{"compound": "formation of CH2C* and an adsorbed hydrogen atom from CH2CH* on silicon-terminated C49-type TiSi2(021) (Miller indices for a < c < b)", "method": "RPBE//rev-vdW-DF2", "remark": "not checked against measurements", "ΔE_rxn (species adsorbed separately) [eV]": 0.27}